Simulation summary

Task: estimate the DFT (PBEsol) result for Br<sub>F</sub> in tetragonal AgScRb<sub>2</sub>F<sub>6</sub> (I4/mmm) (1 in 18).
Answer: ΔE<sub>sub</sub> 2.58 eV

Task: estimate the PET-OMat-S (machine-learned potential) result for a tetragonal CrLi<sub>2</sub>NaO<sub>4</sub>(100) slab (I-42m) (12.5 Å film).
Answer: surface energy per unit area 0.68 J/m^2

Task: estimate the r2SCAN meta-GGA result for a tetragonal AgLaOSe(100) slab (P4/nmm) (4.1 Å film).
Answer: theoretical minimum direct band gap 1.505 eV

Task: estimate the DFT (PBEsol) result for Zn2CdHgTeSe3 (Cm).
Answer: formation energy -0.45 eV per atom

Task: estimate the r2SCAN meta-GGA result for rhombohedral NiSr<sub>2</sub>Ge (R3m).
Answer: electronic density of states near the Fermi level (within about 0.4 eV) 0.821 states/eV per atom

Q: What does r2SCAN meta-GGA give for V<sub>Fe</sub><sup>×</sup> in tetragonal Fe<sub>2</sub>HfB<sub>2</sub> (I4/mmm) (40-atom cell)?
A: The electronic density of states near the Fermi level (within about 0.4 eV) is 0.398 states/eV per atom, the spin polarization near E<sub>F</sub> is -4.38 %, the net spin magnetisation per cell is 2.289 μ_B and the maximum local spin moment is 2.256 μ_B.

Q: What does PBEsol+DMFT give for Ga substituting for B (8-fold site) in Mn3AlB4 (Pmmm) (1 in 16)?
A: The highest long-lived on-site d-electron moment in the paramagnetic (PM) phase is 1.358 μ_B and the maximum equal-time d-shell moment is 2.215 μ_B.

Q: What does PET-MAD-S 1.6 (machine-learned potential) give for monoclinic ZrMgLi<sub>2</sub>Se<sub>4</sub> (P2/m)?
A: The formation energy is -1.52 eV per atom.

Q: What does HSE06 hybrid DFT give for Si substituting for P in Cu3PS4 (Pmn21) (1 in 8) (remark: doubtful: the cell isn't fully relaxed)?
A: The theoretical largest spacing between adjacent energy levels near the Fermi level is 2.448 eV and the theoretical energy gap between occupied and unoccupied states is 0.000 eV.

Q: What does DFT (PBEsol) give for an orthorhombic Ag<sub>2</sub>GeSSe<sub>2</sub>(100) slab (Cmc2<sub>1</sub>) (6.1 Å film)?
A: The ionization potential (IP) is 5.45 eV.

Task: estimate the HSE06 hybrid DFT result for an orthorhombic Cd<sub>2</sub>MgSTe<sub>2</sub>(010) slab (Imm2) (19.9 Å film).
Answer: electron affinity (EA) 3.89 eV

Task: estimate the r2SCAN+rVV10 result for the (101) surface of Ti3TaMn2 (P4/mmm) (11.3 Å film).
Answer: total magnetic moment per atom 0.24 μB/atom

Task: estimate the HISS+SOC result for orthorhombic SnZrHf (Pnma).
Answer: theoretical energy band gap 0.00 eV

Task: estimate the HSE06 hybrid DFT result for VSnS3Se (Ima2).
Answer: total magnetic moment per atom 0.17 μB/atom

Q: What does DFT-LDA give for Sb<sub>Mn</sub> in monoclinic MnScF<sub>5</sub> (C2/c) (1 in 4) (remark: doubtful)?
A: The theoretical largest spacing between adjacent energy levels near the Fermi level is 0.783 eV.

Task: estimate the PET-OMat-S (machine-learned potential) result for a neutral Ga-on-As antisite (site 4 of 4) in In3Ga2PAs4 (Cm) (30-atom cell, from the pure elements).
Answer: formation energy E<sub>f</sub> 1.72 eV